Computed values

According to PBEsol0, a neutral Ga-on-P antisite (site 2 of 2) in Ga4NP2As (Pm) (32-atom cell) (remark: doubtful) has a computed widest gap near the Fermi level of 1.050 eV and a computed gap between filled and empty levels of 1.050 eV. At the HSE06 level, In2GaAl3N6 (No. 6) shows a computed widest gap near the Fermi level of 2.542 eV and a computed gap between filled and empty levels of 2.542 eV. According to DD-r2SCANH, Se substituting for I in Cs2LiCrI6 (No. 164) (1 of 18 replaced) (remark: doubtful: the run may have ended in a false, metastable or unconverged electronic or spin state) has a computed widest gap near the Fermi level of 2.245 eV, a computed gap between filled and empty levels of 2.245 eV and a net spin moment of the cell of 10 μB. According to HSE06, As substituting for Ge in Ni2GeO4 (Fd-3m) (1 in 4) has a computed widest gap near the Fermi level of 1.694 eV, a computed gap between filled and empty levels of 0.477 eV, a net spin moment of the cell of 15 μB and a largest spin moment on one atom of 1.727 μB. At the PBEsol level, In2Al2P3As (P3m1) shows a computed widest gap near the Fermi level of 1.316 eV and a computed gap between filled and empty levels of 1.316 eV. According to MS0, RbO4Br (No. 62) has a computed widest gap near the Fermi level of 4.647 eV and a computed gap between filled and empty levels of 4.647 eV. At the PBEsol level, Bi substituting for Li in ferroelectric lithium tantalate (doped with 25% bismuth) shows a computed widest gap near the Fermi level of 2.844 eV and a computed gap between filled and empty levels of 0.000 eV. Experimentally, undoped LiTaO3 (R3c) has a band gap of 4.7 eV. At the HISS level, ilmenite-type ZnSiO3 (R-3) shows a computed widest gap near the Fermi level of 7.173 eV and a computed gap between filled and empty levels of 7.173 eV.